First-principles data

PET-OMat-S (machine-learned potential) gives Ti3VRu2Si4 in Amm2 (remark: doubtful: the cell and its end members may not have kept one structure) an energy of mixing ΔE<sub>mix</sub> (reference states: Ti<sub>2</sub>RuSi<sub>2</sub> and V<sub>2</sub>RuSi<sub>2</sub>, both in space group P4/mbm) of -2.449 meV/atom.